Relaxed structures from a DFT study of Mg on Cu's site next to a vacancy of O in Cu2O (Pn-3m)

They can include metastable forms, forms that only their symmetry keeps from distorting, and reference structures, such as a clean host or a free molecule. Many lattices were held, and may come from another functional. Learned potentials proposed many of the starting structures, and made any amorphous part.

A supercell with the defect (79 Cu, 1 Mg and 39 O atoms, charge -1), relaxed in r2SCAN:
119
Lattice="-8.494 4.247 8.494 8.494 -8.494 4.247 8.494 4.247 8.494" pbc="T T T"
Cu 2.15 0.041 1.971
O 3.035 -1.153 3.089
Cu -0.022 -0.014 4.078
Cu 4.08 -0.093 4.173
Cu 2.116 2.077 4.205
Cu 2.065 -2.203 4.261
Cu 4.29 -4.377 4.363
Cu 6.162 -6.512 4.514
O 1.047 0.968 5.239
O 5.049 1.008 5.258
O -3.203 1.169 5.283
O 5.261 -3.203 5.415
Cu 8.625 -6.476 6.066
Cu 6.386 -4.368 6.335
Cu -2.141 0.078 6.336
Cu 6.258 0.066 6.344
Cu 0.013 2.084 6.303
Cu 0.021 -2.133 6.406
Cu 2.035 -0.1 6.397
Cu -4.283 2.217 6.379
Cu 4.033 2.16 6.373
Cu 4.12 -2.203 6.485
O 7.576 -5.467 7.256
O -1.074 -1.011 7.388
O 7.358 -1.024 7.394
O -1.021 3.182 7.381
O -5.322 3.253 7.491
O 3 -1.183 7.562
O 3.194 3.347 7.585
Cu 5.987 2.069 7.992
Cu 6.403 -6.428 8.338
Cu 4.261 -4.383 8.419
Cu 8.546 -4.359 8.379
Cu 10.595 -2.15 8.426
Cu 7.288 4.035 8.394
Cu 6.328 -2.141 8.455
Cu 4.163 -0.087 8.516
Cu 8.486 -0.075 8.525
Cu -0.022 0.024 8.494
Cu -2.098 2.128 8.462
Cu 2.098 2.217 8.541
Cu -4.121 4.216 8.506
Cu 0.011 4.243 8.497
Cu 2.02 -2.235 8.756
O 5.343 1.005 9.446
O 9.544 -3.258 9.487
O 5.259 -3.245 9.496
O -3.151 1.041 9.528
O 9.607 0.881 9.646
O 1.032 1.092 9.565
O 1.053 -3.269 9.962
Cu 6.448 0.017 10.55
Cu -4.315 2.067 10.546
Cu 4.346 2.139 10.513
Cu 8.485 2.103 10.506
Cu 6.151 4.506 10.528
Cu 14.556 -4.684 10.579
Cu 6.368 -4.263 10.576
Cu 8.513 -2.158 10.569
Cu 4.366 -2.03 10.573
Cu 2.216 0.121 10.598
Cu 2.173 4.248 10.625
Cu 10.598 -4.23 10.663
Cu 12.826 -2.23 10.653
Cu -0.18 -2.1 10.726
Cu 10.663 -0.156 10.711
Cu -2.184 -0.037 10.671
Cu -0.023 2.13 10.676
Cu -2.087 4.246 10.68
O 7.376 3.291 11.418
O 3.441 -0.811 11.625
O 3.281 3.165 11.634
Mg 1.537 -4.149 11.669
O 7.499 -1.046 11.655
O 11.763 -1.202 11.751
O -1.261 -1.111 11.849
O -1.068 3.177 11.787
Cu 6.48 2.236 12.642
Cu 4.322 4.313 12.647
Cu 6.458 -2.105 12.748
Cu 2.154 2.164 12.707
Cu 13.236 -4.226 12.771
Cu 10.675 -2.216 12.845
Cu 2.411 -1.781 12.803
Cu -0.086 0.011 12.752
Cu 8.549 -0.028 12.789
Cu 4.495 0.188 12.755
Cu -2.177 2.109 12.819
Cu -0.052 4.324 12.848
Cu 2.082 6.302 12.751
Cu -2.169 6.353 12.896
O 1.329 -3.121 13.443
O 1.043 1.109 13.747
O 5.4 -3.165 13.826
O 9.507 -3.192 13.89
O 9.604 0.979 13.933
O 5.537 1.21 13.874
O 0.91 5.479 13.923
Cu 12.869 -2.389 14.655
Cu 2.123 0.05 14.821
Cu -0.033 2.166 14.834
Cu 4.285 -2.1 14.856
Cu 10.674 -0.148 14.941
Cu 4.318 2.205 14.856
Cu 2.016 4.344 14.879
Cu 8.491 -2.109 15.008
Cu 6.501 0.065 14.973
Cu -0.578 6.41 14.963
O 11.767 -1.31 15.876
O 3.162 -1.051 15.894
O 3.132 3.215 15.855
O 7.451 -1.04 16.115
O 0.335 7.24 16.49
Cu 4.243 0.021 16.945
Cu 4.2 4.285 16.943
Cu 6.39 2.147 16.966
Cu 2.228 6.205 17.051
Cu 8.48 -0.035 17.304
O 5.373 1.024 18.006
